DFT results

Crystal; Symmetry; Case; Method; Remark; Result
δ-TaN; Fm3̄m; -; TASK; "not checked against measurements; the lattice has imaginary phonons at 295 K in one or more functionals"; "specific Sharvin conductance, (001) plane 1.48 ×10¹⁵ S/m²; specific Sharvin conductance, (110) plane 1.65 ×10¹⁵ S/m²; specific Sharvin conductance, (111) plane 1.69 ×10¹⁵ S/m²; orientation-averaged ballistic conductance per unit area 1.62 ×10¹⁵ S/m²"
SiH₃SiH* → SiH₃* + SiH* reaction on silicon-terminated PtSi(011) (axes b < a < c); -; -; RPBE//rev-vdW-DF2; -; intrinsic activation energy of the surface step, from the adsorbed reactant 0.35 eV
interstitial O₂ in a-InGaZnO with In:Ga:Zn = 5:1:6; -; site next to a void, relaxing at q = 0 to triplet O₂ with one O–In bond of 2.60 Å and no metal bond on the other O; r²SCAN; "a learned potential made the glass; not checked against measurements, and a related check on crystals missed; one site in one model"; (0/−1) defect level below the bottom of the conduction band 0.41 eV
uncovered Cu(111) substrate; -; one impact of a neutral 5 eV H atom, incident along the normal, on a line that passes 0.71 Å from Cu at the top and 1.90 Å from Cu at the top, slab at 0 K; r2SCAN molecular dynamics; "the total energy wasn't well conserved; one trajectory, not a mean; leaves out the loss to the electrons, which may be larger"; maximum E_recoil over all Cu atoms of the slab 0.17 eV